Compound	Case	Functional	Remark	Optical effective mass of the electrons [m_e]	Unscreened plasma energy [eV]
cubic BN (F-43m) doped with Ge on 6.25% of the B sites (5.3×10²¹ cm⁻³)	periodically doped with neutral impurities, r2SCAN cell parameters from before doping, excluding SOC	DFT-r2SCAN	the same calculation in HSE06 missed its lab check	0.481	3.91
MgZnO2 (Pmc21) with H on 3.12% of the O sites (1.3×10²¹ cm⁻³)	ordered alloy, periodic array of neutral dopants, site beside 2 Mg and 2 Zn, at the undoped r2SCAN lattice, site symmetry m, no spin-orbit coupling	TASK on r²SCAN geometries	the same calculation in HSE06 missed its lab check; another form is close in energy, and other methods may prefer it; the mass is rough, as the band is strongly mixed	0.712	1.60
Zn2SnO4 (P4122) with Sb on 12.5% of the Sn sites (1.5×10²¹ cm⁻³)	periodic array of neutral dopants, at the undoped r2SCAN lattice, no spin-orbit coupling	HSE06 on r²SCAN geometries	this method missed its lab check	0.440	2.20
GaP (F-43m) with 6.25% of the Ga atoms replaced by Sn (1.5×10²¹ cm⁻³)	periodically doped with neutral impurities, r2SCAN cell parameters from before doping, excluding SOC	TASK on r²SCAN geometries	the same calculation in HSE06 missed its lab check; the mass is rough, as the band is strongly mixed; the sampled k-points may miss some valleys	0.410	2.28